Computed values

K2H2I3Br (P3m1) by DFT-r2SCAN → volume 43.5 Å³/atom
NbRu3 (P63/mmc), on the lattice of VRu3 by HSEsol+SOC → density of states within about 0.2 eV of the Fermi level 0.754 states/eV per atom
Co2RuSi2 (Fmmm) by mBEEF → theoretical band gap 0.00 eV
SnWO5 (Amm2) by DFT-r2SCAN → formation energy -1.94 eV/atom